Compound  Case  Theory  Remark  F binding energy relative to interstitial F 7.0 Å into a-InGaZnO4, positive if bound, E_F at the VBM of a-InGaZnO4 [eV]
near-interface N_O with added F in a-SiO2/a-InGaZnO4 (model 2)  6.4 Å into the amorphous InGaZnO4 from interface 1  DFT-HSE06  one site in one model; includes a wider rearrangement of the stack; an unsure charge correction; a nearby site is lower; a lower state of another sort isn't counted; not checked against measurements  0.74